{"compound": "Fe8Ge3SiZr2", "space_group": "Amm2, #38", "method": "HSE06", "remark": "doubtful", "mixing enthalpy with respect to P42/mnm ZrFe4Si2 and P42/mnm ZrFe4Ge2 [meV/atom]": 0.297}